First-principles data

Crystal  Symmetry  Case  Functional  Remark  Result  experiment
rhombohedral AlMn$_3$Y$_2$ (10$\bar{1}$1)  R$\bar{3}$m  -  DFT (r2SCAN)  -  γ$_{surf}$ 1.42 J/m2  -
Y3MgSn2  Pmmn  -  DFT (r2SCAN)  the magnetic order is undecided  magnetic moment per atom 0.11 Bohr magnetons per atom  -
monoclinic Cu$_2$NiO$_5$Zn  Cm  -  r2SCAN+U  -  density ρ 6.20 g cm⁻³; formation energy ΔE$_{cp}$ relative to the most competing phases 31 meV/atom; D(E$_F$) 0.08 per eV per atom  -
rhombohedral CuO$_6$W$_2$  R32  -  DFT (r2SCAN)  -  heat of formation -1.94 eV/atom  -
trigonal CoGe$_2$Ni$_3$  P$\bar{3}$m1  -  DFT (r2SCAN)  -  V/N 11.6 Å³/atom  -
monoclinic FeO$_4$RbSi  P2$_1$/c  -  r2SCAN+U  -  computed lowest direct bandgap 3.47 eV  -
TiMn3Si8B48  P1  -  DFT (r2SCAN)  -  V/N 9.3 Å³/atom  -
hexagonal Cl$_4$CsLiMg  P6$_3$  -  hybrid DFT (HSE06)  -  computed band gap 6.57 eV  -
Mg2MnRuN4  C2/m  -  DFT (r2SCAN)  -  magnetic moment per atom 0.00 Bohr magnetons per atom  -
trigonal CoNaO$_4$Ta  P3  -  r2SCAN+U  -  heat of formation -2.44 eV/atom  -
tetragonal CoCuNiPd$_2$  I4mm  j: 0.4, double counting: fixed, bands: r2scan, kelvin: 600  r2SCAN+DMFT at 600 K with J = 0.4 eV and a fixed double counting, paramagnetic  -  gap in the paramagnetic DMFT spectral function 0.0 eV; maximum persistent local moment μ$_{loc}$ (one Cartesian component, paramagnetic DMFT) 0.78 μB; largest equal-time local moment along one axis in DMFT 1.51 μB  -
TaCoRu2  Fm-3m  -  DFT (r2SCAN)  -  heat of formation -0.12 eV/atom  -
cubic InTaV$_2$  Pm$\bar{3}$m  -  DFT (r2SCAN)  -  V/N 17.2 Å³/atom  -
monoclinic Cl$_5$IrNi  C2/m  -  r2SCAN+U+rVV10  -  density ρ 4.75 g cm⁻³; formation energy ΔE$_{cp}$ relative to the most competing phases 24 meV/atom  -
cubic BaCr$_2$S$_5$  Fd$\bar{3}$m  -  DFT (r2SCAN)  -  heat of formation -1.06 eV/atom  -
Zr2GaC  P63/mmc  -  DFT (r2SCAN)  -  magnetic moment per atom 0.00 Bohr magnetons per atom  -
cubic Be$_8$FePd$_7$  I4$_1$32  -  DFT (r2SCAN)  the magnetic order is undecided  highest magnetic moment on any atom 2.13 μB; net magnetization 0.00 T; Fermi-level spin polarization magnitude 0.00 %; energy by which FM order is favored over the best competing order -1 meV per magnetic atom  -
monoclinic N$_2$Ta  C2/m  -  DFT (r2SCAN)  the magnetic order is undecided  highest magnetic moment on any atom 0.07 μB; net magnetization 0.01 T; Fermi-level spin polarization magnitude 29 %  -
cubic Cl$_3$CsIn (210)  Fm$\bar{3}$m  -  DFT (r2SCAN)  perhaps lowered by a distortion  γ$_{surf}$ 0.16 J/m2  -
monoclinic CuMoO$_6$Ti$_2$  P2$_1$/c  -  r2SCAN+U  the magnetic order is undecided  highest magnetic moment on any atom 1.26 μB; net magnetization 0.00 T; Fermi-level spin polarization magnitude 0.00 %; energy by which FM order is favored over the best competing order -3 meV per magnetic atom  -
trigonal MnPd$_2$ (01$\bar{1}$1)  P$\bar{3}$m1  -  DFT (r2SCAN)  -  work function Φ 4.65 eV  -
tetragonal Fe$_2$O$_4$Si  I$\bar{4}$2d  -  DFT (r2SCAN)  -  highest magnetic moment on any atom 3.29 μB; net magnetization 0.00 T; energy by which FM order is favored over the best competing order -11 meV per magnetic atom  Fe2O4Si (fayalite, Pnma): ordered moment = 3.83 μB (for Fe, 35 K, M2 site, neutron diffraction)
monoclinic Al$_2$MoO$_6$  P2$_1$/c  -  r2SCAN+rVV10  -  V/N 9.9 Å³/atom  -
tetragonal MgP$_2$Si  P4$_1$2$_1$2  -  DFT (r2SCAN)  -  heat of formation -0.46 eV/atom  -